Calculated properties

r²SCAN+rVV10 gives wurtzite-type Al0.67Sc0.33N with calcium substituted on 4.17% and hafnium on 4.17% of the cation sites (zero stress, one Al28Sc16Hf2Ca2N48 special quasirandom structure (SQS)) a stiffened longitudinal acoustic velocity along c of 8.10 km s⁻¹.
G0W0@ωB97X-D3(BJ)//ωB97X-D3(BJ) predicts that gaseous RuH2Cl (name: chlorodihydridoruthenium) (remark: not checked against measurements; a species has a lower, rearranged form) has a vertical ionization energy from occupied level 7 (counted from the HOMO, degenerate levels as one) of 11.9 eV, a vertical ionization energy from occupied level 8 (counted from the HOMO, degenerate levels as one) of 12.0 eV, a vertical ionization energy from occupied level 9 (counted from the HOMO, degenerate levels as one) of 12.3 eV, a vertical ionization energy from occupied level 10 (counted from the HOMO, degenerate levels as one) of 12.3 eV, a vertical ionization energy from occupied level 11 (counted from the HOMO, degenerate levels as one) of 12.4 eV and a vertical ionization energy from occupied level 12 (counted from the HOMO, degenerate levels as one) of 12.4 eV.
PBEsol on r²SCAN geometries gives palladium interstitial migration in cubic Mo3Si [Pm-3n, cubic] (remark: not checked against measurements) a 3D migration barrier of 1.37 eV and a highest saddle-point energy along the Pd diffusion path relative to bulk Pd of 7.26 eV.
HSE06 predicts that a complex of a substitutional calcium impurity at the zirconium site and a substitutional nitrogen impurity at the oxygen site in monoclinic ZrO2 (lowest-energy structure taken separately for each charge) (remark: the supercell may bias an open shell's anisotropy; not checked against measurements) has a lowest eigenvalue of the elastic dipole tensor in charge state +1, with the Fermi level at the VBM (positive for lattice expansion) of 9.6 eV, a middle principal elastic dipole moment at charge +1, Fermi level at VBM (sign convention: positive expands the crystal) of 12.4 eV and a most positive principal value of the elastic dipole tensor for charge state +1, Fermi level pinned at the VBM (positive for an expansive defect) of 17.8 eV.
HISS predicts that an O vacancy holding one H in amorphous Ga-Sn oxide (Ga:Sn = 1:1) (mean over sites) (remark: a learned potential made the glass; not checked against measurements; leaves out levels buried in the valence band, so may be too shallow; some of its traps are shallow in r2SCAN, and may ionise in a larger cell) has an occupied KS defect level relative to the CBM, charge state -1 of -1.39 eV.
r²SCAN+rVV10 gives rutile TiO2 with 2 Y for Ti and 1 O vacancy in 8 formula units (lowest arrangement found, (110) film clamped to the lattice of IrO2, space group Cm) (remark: not checked against measurements; the rutile cell may be better seen as another phase, as it has trigonal-prismatic sites; the rutile cell is partly reconstructed; for one orientation of the dopants) an E(strained) − E(stress-free) of 76.7 meV per formula unit and a ½(σ11 + σ22) in the film plane (positive when tensile) of -2.7 GPa.
LAK with a full core hole on r²SCAN geometries predicts that an O atom (neighbours Zn at 1.95 Å (which has 5 O), Ga at 1.98 Å (5 O), Ga at 1.99 Å (5 O), Ga at 2.02 Å (5 O)) in amorphous In-Ga-Zn oxide (In:Ga:Zn = 1:4:1) (defect-free, quenched sample 6, 1 eV broadening, energy scale calibrated to ZnO's measured peak) (remark: such values missed their lab check; a learned potential made the glass) has an O K-edge XANES onset energy at σ = 0.25 Mb of 532.82 eV, a spectral centroid Ec of the oxygen K-edge absorption in the range 528 to 548 eV of 539.08 eV, an oxygen K-edge absorption peak energy (1st of 2 peaks) of 535.1 eV and an E_peak (O K-edge XAS, 2nd of 2 peaks) of 538.6 eV.
RPBE predicts that Al-for-Co substitution at the CSL interface of B20 CoSi(001) and TiN(111) (N-terminated) (interfacial solute density of one atom per 1.15 nm², 6:15 surface cells in coincidence at 0°, TiN side strained by 1.5% and -2.4%) (remark: the same calculation in r2SCAN missed its lab check; an idealized interface, with no sites tried inside the TiN; the host has moments that may be an artifact; the interface was relaxed in a higher electronic state) has a solute-induced change in the work of separation per solute atom in the Rice-Wang model, solute on the CoSi side after fracture (negative = embrittling) of 0.67 eV.
DD-r²SCAN predicts that P on N's site next to interstitial H in wurtzite GaN [P63mc] (net spin 1 μB at charge 0 and 0 μB at charge -1, in a metastable form at charge 0) (remark: one charge is never the lowest (negative U)) has an acceptor ionization energy (0/-1) of 1.95 eV and an Ec − ε(0/-1) of 1.74 eV.
HSE06 predicts that a vacancy of O next to interstitial H in Cu2O [Pn-3m] (in its lowest form at each charge) (remark: not checked against measurements) has a relaxation volume of the defect with charge -1, electron chemical potential at the VBM of -15.4 Å3, a defect relaxation volume in charge state -1 at EF = E_CBM of -19.2 Å3, a minimum dE_f/dε over defect orientations for biaxial tensile strain in the (001) plane, q = -1, EF at the VBM of 20 meV/%, a biaxial strain coefficient of the defect formation energy ((001) plane, tensile positive), highest value over all orientations, charge state -1, Fermi energy at the valence-band edge of 58 meV/%, a rate of change of the formation energy with uniaxial-stress tensile strain along [110], q = -1, Fermi energy at the valence band edge, lowest value over orientations of 7 meV/% and a max. dE_f/dε over orientations (uniaxial stress ∥ [110], tensile ε > 0, q = -1, EF = E_VBM) of 30 meV/%.
HSE06-D3(BJ)//r²SCAN+rVV10 gives the reaction Te (adatom) + Sb (top layer) → Te (top layer) + Sb (adatom) (an adatom's exchange into the top layer) on adsorbate-free GaSb(110) (1.58 nm² supercell) (remark: not checked against measurements) a barrier height of 0.67 eV and an energy barrier of the reverse step of 0.94 eV.
G₀W₀@r²SCAN + r²SCAN relaxation energies gives a substitutional beryllium impurity at the hafnium site in monoclinic HfO2 [P21/c, monoclinic] (remark: the host's gap may be too narrow; the carriers probably lie mostly on the host's atoms; not converged with the cell's size; not checked against measurements) an ε(+2/+1) − Ev of 1.40 eV.